We ran PBE on WGeSi [Cmmm] and found that its volume is 14.6 Å³/atom.
We ran MACE-MPA-0 (machine-learned potential) on a neutral Ti vacancy (6-fold site) in NaBiTi2O6 [R3] (30-atom cell, from the pure elements) (remark: doubtful) and found that its defect formation enthalpy ΔHf is 12.23 eV.